Formula  Space group  Functional  γ_surf [J/m2]
(151) BaAg2P4 surface  Fddd  r²SCAN+rVV10  0.70